MgCd3Se3Te in P3m1
functional: r²SCAN+D3(BJ)+SOC
computed direct band gap: 0.558 eV

MnB3 in C2/m
functional: WC
remark: doubtful: it includes the strain energy of another functional's geometry
E_f: -0.24 eV atom⁻¹

InAu2, film with its surfaces parallel to the (101) planes, ≈9 Å thick, In → Cu substitution at the outermost In sites
functional: DFT (r2SCAN)
remark: doubtful
density of electronic states g(E) within roughly 0.2 eV on either side of the Fermi level: 0.184 states/eV per atom

(1 0 0)-oriented Ag2LaSi2 surface in I4/mmm, 8.5 Å thin film
functional: hybrid DFT (HSE06)
remark: doubtful: it includes the strain energy of another functional's geometry
specific surface energy: 1.39 J/m²

(1 0 0)-oriented Zn5S2Te3 surface in I-4m2, 6.2 Å thin film
functional: DFT (PBEsol)
remark: doubtful: the cells may differ in a second way, such as a distortion that only some of them made, so their differences needn't come from the stated change
specific surface energy: 0.39 J/m²

SrAs2Se2S2 in P1
functional: AM05
mean atomic volume: 27.9 A^3/atom

MgAuAg3 in Cmcm, (001) surface, 8.1 Å film
functional: MS-PBEl
density of electronic states g(E) within roughly 0.2 eV on either side of the Fermi level: 0.346 states/eV per atom

Ag2MgGeTe4 in I-42m
functional: DFT (r2SCAN)
mean atomic volume: 32.0 A^3/atom

(1 1 0)-oriented Cd2SeTe surface in I-42d, 8.9 Å thin film
functional: TASK
ionization energy: 5.79 eV

MgSrGe in Pnma, P replacing Ge, substitution level 1/8
functional: DFT (LDA)
remark: doubtful
net spin magnetization integrated over the cell: 0.003 Bohr magnetons
maximum site-projected spin moment: 0.000 Bohr magnetons

ScLiNa2Cl6 in R3, Sr replacing Na (site 2 of 2), substitution level 1/6
functional: PBEsol+SOC
net spin magnetization integrated over the cell: 1 Bohr magnetons
maximum site-projected spin moment: 0.364 Bohr magnetons
largest absolute orbital contribution to an atom's magnetic moment: 0.067 Bohr magnetons

PdAu5In2 in Pbam, neutral Au vacancy (site 3 of 3), 32-atom cell, from the pure elements
functional: DFT (PBEsol)
defect formation enthalpy ΔH_f: 0.39 eV

Pt3In in I4/mmm, (100) surface, 8.1 Å film
functional: DFT (r2SCAN)
average nearest-neighbour interatomic distance: 2.757 Å
slab thickness between the outermost nuclei: 6.386 Å
shortest interatomic distance: 2.714 Å

Pb2CN2Cl2 in C2/m
functional: DFT (PBEsol)
E_f: -0.52 eV atom⁻¹

Ni2CoMoSi5 in I-4m2, Re replacing Mo, substitution level 1/5
functional: rev-vdW-DF2
density of electronic states g(E) within roughly 0.4 eV on either side of the Fermi level: 0.466 states/eV per atom

Ca2PbBaTe4 in P4/mmm
functional: DFT (LDA)
remark: doubtful: it includes the strain energy of another functional's geometry
mixing energy relative to BaCaTe2 and PbCaTe2 in the P4/mmm structure: 20.85 meV atom⁻¹

Pd2CrO6, 2D sheet
functional: HSEsol
ionization energy: 9.06 eV

Ga2In3P2As3 in Cm, neutral antisite P on the As sublattice (next to 3 Ga and 1 In), 30-atom supercell, elemental reference states
functional: hybrid DFT (HSE06)
defect formation enthalpy ΔH_f: 0.03 eV

(1 0 0)-oriented Cd5Se4Te surface in I-4, 14.6 Å thin film
functional: HSE03
electron affinity (EA): 4.59 eV

InK6Te4Cl in P63mc, Sb replacing Te (4-fold site), substitution level 1/8
functional: PBEsol+SOC
net spin magnetization integrated over the cell: 0.985 Bohr magnetons
maximum site-projected spin moment: 0.247 Bohr magnetons
largest absolute orbital contribution to an atom's magnetic moment: 0.212 Bohr magnetons

Ba2Au6AgZn in C2/m
functional: DFT (PBEsol)
remark: without LO-TO splitting
highest phonon wavenumber at q = 0 (without LO–TO splitting): 261 cm⁻¹

In2CuLiS4 in I-4, neutral antisite In on the Cu sublattice, 40-atom simulation cell
functional: DFT (r2SCAN)
computed widest DOS gap near the Fermi level E_F: 0.684 eV
computed E_LUMO − E_HOMO: 0.646 eV

(0 1 0)-oriented NiNb2As surface in P21/m, 3.6 Å thin film
functional: DFT (r2SCAN)
specific surface energy: 2.18 J/m²

HfFeMnSi2 in I-4m2
functional: hybrid DFT (HSE06)
density of electronic states g(E) within roughly 0.4 eV on either side of the Fermi level: 0.270 states/eV per atom
degree of spin polarisation around E_F: -10.36 %
maximum site-projected spin moment: 3.378 Bohr magnetons